(0001) surface of wurtzite (P63mc) ZnO, with water at a chemical potential of -1.5 eV from a free molecule's energy at 0 K, lowest termination found, mean of both sides, with OH⁻ added on the polarization's positive face and H⁺ added on its negative one | r2SCAN+rVV10 (remark: this method missed its lab check) | Es: 1.28 J/m2